Calculated properties

According to DFT (r2SCAN), Si-site Bi (Bi_Si) in sinoite (disilicon dinitride oxide) (net spin 1 μB at charge 0 and 0 μB at charge -1) (remark: such energies were too low in their lab check) has a vertical optical emission energy, conduction band to defect, charge 0 before capture of 2.71 eV, a vertical excitation energy from the defect level to the CBM, initial charge state -1 of 4.72 eV, a vertical transition energy for radiative hole capture, initial charge state -1 of 0.91 eV and an optical ionization energy (vertical) for hole detrapping from charge 0 of 2.91 eV. At the hybrid DFT (HSE06) level, O-site Se (Se_O) in m-zirconium oxide (on the O site with 4 Zr neighbours at a mean 2.21 Å, net spin 0 μB at charge +6 and 1 μB at charge +5, in a metastable form at charge +6) (remark: it has rearranged away from the named sites; one charge is never the lowest (negative U); an unsure charge correction; such energies were too low in their lab check) shows a vertical optical emission energy, conduction band to defect, charge +6 before capture of 1.29 eV.